DFT results

Crystal	Space group	Method	Remark	E_mix (ref. Sn2Si4C5Ge and Pb2Si4C5Ge, both Cm) [meV atom⁻¹]
SnPbSi4C5Ge	Cm	PBEsol	doubtful: the cell and its end members may not have kept one structure	41.88